When Be on Ga's site next to Fe on Ga's site in wurtzite GaN in P63mc (charge 0, spin 3, about C1 symmetry, nucleus: Ga with 4 N at 1.93 to 1.95 Å, 4.5 Å from the atom with the most spin) is calculated with PBEsol on HSE06 geometries (remark: a state with opposed spins is lower; not HSE06's ground state; not a gapped ground state in this method), the ⁶⁹Ga quadrupolar coupling constant C$_Q$ is 12.6 MHz and the site spin magnetisation (Voronoi-cell integration) is -0.001 electrons.